Computed values

## reduced-density amorphous InGaZnO4 (ρ = 5.53 g cm⁻³), O atom (bonded to 2 Ga and 1 Zn; 2.84 Å from the defect) at interstitial H (charge -1; as H on metal; nearest metals Ga at 1.7 Å, Ga at 2.0 Å, Zn at 2.9 Å, Ga at 2.9 Å and Ga at 3.4 Å)
r²SCAN results
remark: such values missed their lab check; a learned potential made the glass; usually not the lowest form at this charge; includes a lasting rearrangement of the glass
C_Q (e²qQ/h) of ¹⁷O: 5.82 MHz
quadrupole asymmetry parameter η: 0.56